Within DFT-r2SCAN, FeGa5 (I4/mcm, tetragonal) is found to have a unit-cell parameter a of 6.331 angstrom and a lattice parameter c of 9.555 angstrom.